{"compound": "Q³ α-cristobalite SiO₂(101) surface (4.9 SiOH nm⁻²)", "system": "band of the bend of OH bonded to Si (mixed with the Si-O stretch of OH bonded to Si; motion of the slab's own bonds; the higher in wavenumber of 2 such; one mode per cell) at the reacting site before the step O-MoOCl3* + H → O-MoOCl2* + HCl (earlier: MoOCl4 binds at O-H and loses Cl as HCl), 1.6 nm² cell", "method": "DFT-PBEsol", "remark": "such values missed their lab check in r2SCAN+rVV10", "harmonic wavenumber [cm-1]": 987}